DFT results

[DFT-r2SCAN] Nb3Ru, (010) film, about 9 Å thick ({110} on the underlying cubic axes), with Ta for the outermost Nb: density of states within about 0.2 eV of the Fermi level = 0.790 states/eV per atom
[HSE12s] V5Sb4 (I4/m): density of states within about 0.4 eV of the Fermi level = 0.458 states/eV per atom
[DFT-PBEsol] V4Pt (R-3m), (10-11) surface, 7.0 Å film: surface energy = 3.05 J/m²
[PBEsol+SOC] B2 zirconium cobalt (Pm3̄m) (remark: not the ground state): magnetic moment = 0.32 μB per atom
[r2SCAN+SOC] Sc₂Zr₃Zn₂ (R3m), (112̄0) face, 9.5 Å film (remark: doubtful: it includes the strain energy of another functional's geometry): surface energy = 1.54 J/m²
[DFT-r2SCAN] Ge₅Si (C2/m), (001) face, 10.2 Å film, hydrogen-capped: ionization energy = 4.81 eV
[DFT-r2SCAN] ScPd2Cu (P4/mmm), Ag substituting for Cu, 1 in 8: lattice constant a = 4.037 Å, lattice constant c = 3.710 Å, mean distance from the doped site to its 12 nearest neighbours = 2.822 Å, change in volume per atom = 1.126 %
[DFT-PBEsol] Ca₂C₃ (Pnnm): hole mass (harmonic mean over directions) = 1.382 m_e, shear modulus (Hill average) = 12.72 GPa, Young's modulus (Hill average) = 35.85 GPa, highest zone-centre vibration of the computed cell = 1681 cm⁻¹, Poisson's ratio (Hill average) = 0.409, longitudinal speed of sound in a polycrystal = 5.960 km/s
[DFT-r2SCAN] ScVPd14 (P4/mmm), neutral Sc-on-Pd antisite (site 3 of 5), 32-atom cell, from the pure elements: formation energy = -3.12 eV
[DFT-r2SCAN] In₂O₃ (indium(III) oxide) (C2/m): formation energy = -1.78 eV per atom; vs measured: In2O3 (bixbyite, Ia-3): formation enthalpy -926 kJ/mol
[DFT-PBEsol] ZrPdIn2, (001) film, about 10 Å thick (on the ordered crystal's own axes), with Ga for the outermost In: density of states within about 0.2 eV of the Fermi level = 0.689 states/eV per atom
[DFT-HSE06] Mg3VO4 (Pm-3m), Mo substituting for V, 1 in 4: computed gap between filled and empty levels = 0.910 eV, net spin moment of the cell = 1 μB, largest spin moment on one atom = 2.610 μB
[DFT-HSE06] Mg₆RhAg (I4/mmm), (100) face, 4.6 Å film: density of states within about 0.2 eV of the Fermi level = 0.541 states/eV per atom
[DFT-PBEsol] SrSiO3 (Pm-3m), Gd substituting for Sr, 1 in 8 (remark: doubtful): net spin moment of the cell = 6.52 μB, largest spin moment on one atom = 6.634 μB
[DFT (LDA)] hexagonal Sb₂Te, Sb-site As (site 1 of 3), 1 in 24 (remark: doubtful: it includes the strain energy of another functional's geometry): substitution energy = 0.17 eV
[rMS-RPBEl] Hf₄BiAsP₂ (P6̄m2), Hf-site Ta (3-fold site), 1 in 16 (remark: doubtful: it includes the strain energy of another functional's geometry): substitution energy = 1.31 eV
[DFT-PBEsol] Ba₂TaS₂Se₂ (I4/mmm): formation energy = -1.67 eV per atom
[HSEsol] BaO (barium monoxide) (P6₃/mmc), (101̄0) face, 7.8 Å film: ionization energy = 3.59 eV; vs measured: BaO (Fm-3m): ionisation energy 5 eV (photoemission threshold)
[DFT-PBEsol] BSe (boron monoselenide), neutral Se monovacancy in a sheet, 36-atom cell, B-rich: formation energy = 3.79 eV
[PBEsol+DMFT] BaMn₂C₂ (I4/mmm): largest lasting moment of a d shell in the paramagnet = 0.672 μB, largest instantaneous moment of a d shell = 1.964 μB, mass enhancement of the quasiparticles = 1.822
[DFT (LDA)] Au₂GeBi₂ (P1̄), (001) face, 9.0 Å film (remark: doubtful): work function = 4.08 eV
[MACE-MPA-0+D3(BJ) (machine-learned potential)] Te₂O₃F₂ (P1̄), O-site P (site 3 of 3), 1 in 12: substitution energy = 4.81 eV
[DFT-r2SCAN] BaSn₂O₃ (Imma), (001) face, 15.4 Å film: surface energy = 0.27 J/m²
[DFT-r2SCAN] Y₂AuIn₈ (P4/mmm), neutral In monovacancy (site 1 of 3), 33-atom cell: mean outward shift of the defect site's first shell of neighbours = -0.037 Å, largest shift of a host atom = 0.109 Å